Computed values

r2SCAN predicts that Cr2IrN (space group P-3m1) has a density of 11.72 g/cm³, an energy above competing phases of 136 meV/atom, a cohesive energy of 5.13 eV/atom and a states at Fermi level of 0.44 per eV per atom.
r2SCAN predicts that trigonal AlSiCN (space group P3m1, no. 156) has a density of 3.24 g/cm³, an energy above competing phases of 38 meV/atom and a cohesive energy of 6.09 eV/atom.
In experiments on Sr2NiWO6 (tetragonal double perovskite, I4/m), the density is 6.97 g/cm³ (powder, nanostructure, 292 K, X-ray density, nanocrystalline, 49 nm crystallites, XRD Rietveld refinement). r²SCAN+U gives cubic Sr2NiWO6 a density of 6.92 g/cm³ and an energy above competing phases of 5 meV/atom.
r²SCAN+D3 predicts that monoclinic ordered BiSeI0.5Cl0.5 (space group P2_1/m, no. 11) has a density of 6.51 g/cm³.
r2SCAN gives Rb4ZnFe2GeS8 (space group P2) a density of 3.18 g/cm³ and a cohesive energy of 3.56 eV/atom.
In experiments on NiSe (mäkinenite (γ), R3m), the density is 7.22 g/cm³ (calculated from X-ray cell). In experiments on NiSe (phase not stated), the cohesive energy is 728 kJ/mol (heats of formation). r2SCAN gives hexagonal NiSe (space group P6_3/mmc, no. 194) a density of 7.05 g/cm³, an energy above competing phases of 38 meV/atom, a cohesive energy of 3.90 eV/atom and a states at Fermi level of 0.05 per eV per atom.
r2SCAN gives hexagonal YNiSn (space group P-62m, no. 189) a density of 7.43 g/cm³, an energy above competing phases of 25 meV/atom, a cohesive energy of 4.69 eV/atom and a states at Fermi level of 0.36 per eV per atom.
r²SCAN+rVV10 predicts that tetragonal BaMg2Ge2 (space group I4/mmm, no. 139) has a density of 4.50 g/cm³, an energy above competing phases of -14 meV/atom, a cohesive energy of 3.37 eV/atom and a states at Fermi level of 0.18 per eV per atom.
r2SCAN gives 2H-LiTaS2 a density of 6.67 g/cm³, an energy above competing phases of -48 meV/atom and a cohesive energy of 5.31 eV/atom.
r2SCAN gives AlGe2O5(OH) (space group P-1) a density of 3.95 g/cm³, an energy above competing phases of 35 meV/atom and a cohesive energy of 5.13 eV/atom.
PBE gives Na2H(OH) (space group Pmn21) a density of 1.46 g/cm³ and a cohesive energy of 2.81 eV/atom.
In the lab, KAgO (tetragonal, I-4) shows a density of 4.04 g/cm³ (X-ray density). r2SCAN predicts that tetragonal KAgO (space group I4/mmm, no. 139) has a density of 4.11 g/cm³, an energy above competing phases of -58 meV/atom and a cohesive energy of 3.07 eV/atom.
r2SCAN predicts that SrReO3 (space group Pnma) has a density of 8.58 g/cm³, an energy above competing phases of 62 meV/atom and a cohesive energy of 5.88 eV/atom.
In the lab, Rb2MnF4 (I4/mmm) shows a density of 3.987 g/cm³ (K2NiF4 type, X-ray density). r²SCAN+rVV10 predicts that K2NiF4-type Rb2MnF4 has a density of 4.14 g/cm³, an energy above competing phases of -3 meV/atom and a cohesive energy of 4.25 eV/atom.
Experimentally, Bi2O3 (P21/c) has a cohesive energy of 3.61 eV per atom (heats of formation). Experimentally, Bi2O3 (α (bismite), P21/c) has a density of 9.371 g/cm³ (298 K, X-ray density). r²SCAN+rVV10 gives monoclinic Bi2O3 (space group Cm, no. 8) a density of 8.47 g/cm³ and a cohesive energy of 3.91 eV/atom.
r²SCAN+rVV10 gives CaSi5P5F2 (space group R3m) a density of 2.51 g/cm³, an energy above competing phases of 34 meV/atom and a cohesive energy of 4.61 eV/atom.